1. ordered In$_{0.5}$Ga$_{0.5}$BN$_2$ (P3m1, #156): MACE-MPA-0 (machine-learned potential) shear modulus (VRH average) 68.67 GPa, E$_{VRH}$ 186.5 GPa, C$_{11}$ 307.5 GPa, C$_{12}$ 146.4 GPa, C$_{13}$ 143.6 GPa, C$_{33}$ 536.3 GPa
2. indium ruthenium nickel carbide (InRuNi$_2$C) (P4/mmm, #123): MACE-MPA-0 (machine-learned potential) shear modulus (VRH average) 62.50 GPa, E$_{VRH}$ 167.4 GPa, C$_{11}$ 261.2 GPa, C$_{12}$ 124.8 GPa, C$_{13}$ 120.0 GPa, C$_{33}$ 313.2 GPa
3. Fe4Al3 (I4/mmm): EAM (force field) (remark: doubtful: it relaxed to a cell whose proportions differ from the given one's by over 8%) shear modulus (VRH average) 41.69 GPa, E$_{VRH}$ 109.9 GPa, C$_{11}$ 182.1 GPa, C$_{12}$ 103.4 GPa, C$_{13}$ 91.19 GPa, C$_{33}$ 88.07 GPa
4. Ir$_2$Rh$_4$Al$_3$Sn$_3$ intermetallic (Pmmm, #47): PET-OMat-S (machine-learned potential) shear modulus (VRH average) 25.02 GPa, E$_{VRH}$ 71.54 GPa, isotropic Poisson ratio (VRH) 0.430, longitudinal sound velocity v$_l$ (polycrystalline) 4.302 km/s, transverse sound velocity v$_t$ of the polycrystalline aggregate 1.510 km/s, Debye temperature from elastic constants 204.7 K
5. lithium ytterbium gold phosphide (LiYbAu$_2$P$_2$) (P$\bar{3}$m1, #164): PET-OMat-S (machine-learned potential) shear modulus (VRH average) 16.75 GPa, E$_{VRH}$ 45.82 GPa, C$_{11}$ 167.6 GPa, C$_{12}$ 91.44 GPa, C$_{13}$ 18.77 GPa, C$_{33}$ 51.21 GPa
6. A15 Cr$_3$Ru (Pm$\bar{3}$n, #223): PET-OMat-S (machine-learned potential) shear modulus (VRH average) 93.61 GPa, E$_{VRH}$ 247.6 GPa, C$_{11}$ 387.2 GPa, C$_{12}$ 155.0 GPa, C$_{44}$ 81.01 GPa, isotropic Poisson ratio (VRH) 0.323
7. Hf4ScGaN2 (P-6m2): PET-OMat-S (machine-learned potential) shear modulus (VRH average) 73.18 GPa, E$_{VRH}$ 184.8 GPa, C$_{11}$ 237.4 GPa, C$_{12}$ 70.90 GPa, C$_{13}$ 79.99 GPa, C$_{33}$ 230.6 GPa
8. sodium sulfhydrate (P2$_1$/m, #11): DFT (PBEsol) shear modulus (VRH average) 8.61 GPa, E$_{VRH}$ 22.92 GPa, isotropic Poisson ratio (VRH) 0.331, longitudinal sound velocity v$_l$ (polycrystalline) 4.269 km/s, transverse sound velocity v$_t$ of the polycrystalline aggregate 2.145 km/s